We ran r²SCAN on a (100)-oriented orthorhombic Gd3Zn11 surface (No. 71) (top layer Gd3Zn11, then Gd3Zn11) and found that its work function is 4.12 eV.

We ran DD-RSH-CAM on a Se-for-P substitution (Se_P) in tetragonal SrGe2P2 (No. 105) and found that its transition level above valence band (+1/0) is 1.11 eV and its transition level below conduction band (+1/0) is 0.01 eV.

When the (110) surface of Nb3Ru5B2 (P4/mbm) (ending in half a plane of Ru over B and, on the other side, ending in half a plane of Ru over Nb2Ru2B2) is calculated with r²SCAN, the mean surface energy is 3.03 J/m² and the mean tensile surface stress averaged over directions is 2.4 N/m.

When a (100)-oriented monoclinic K2Y4Cu4Se9 surface (No. 12) (top layer a half layer of Se, then K, from the bulk band edges) is calculated with r²SCAN, the electron affinity is 3.26 eV.